DFT (r2SCAN) run on amorphous InGaZnO4 (cooled at 3 K/ps), O atom (bonded to 2 Ga and 1 Zn; 2.56 Å from the defect) at interstitial H (charge +1; as a hydroxyl; nearest metals Ga at 2.3 Å, Ga at 2.7 Å, In at 2.8 Å, Zn at 2.9 Å and In at 3.0 Å) (remark: not checked against measurements; a learned potential made the glass; includes a lasting rearrangement of the glass; without the cell's charged background, about 0.2 eV higher per unit of positive charge; with the core hole its sign may differ) finished: O 1s binding energy shift without final-state effects, relative to the O average in the defect-free film = 0.07 eV, initial-state chemical shift of the O 1s XPS binding energy from the same atom's defect-free value = -0.12 eV